1. RhPt2Zn8 in Immm: r²SCAN colour CIELAB (L*) 79, colour CIELAB (a*) 0.00, colour CIELAB (b*) 7, colour CIELAB (C*) 7
2. SrSeO4 (strontium selenate) in P2_1/c, No. 14: r²SCAN electron effective mass 0.56 electron masses
3. FeMoPt4 in C2/m, No. 12: r²SCAN shear modulus 112 GPa, Young's modulus 293 GPa, Poisson ratio 0.31, density 17.4 g/cm³, hydrostatic bulk modulus 259 GPa, universal anisotropy index 0.72
4. PdRuTe4 in P2_1/c, No. 14: r²SCAN field gradient Vzz (Pd) -1.26 ×10²¹ V/m², field gradient's asymmetry (Pd) 0.16, quadrupole coupling size (Pd) 20.1 MHz, highest NQR line (Pd) 6.00 MHz, field gradient Vzz (Ru) -3.97 ×10²¹ V/m², field gradient's asymmetry (Ru) 0.34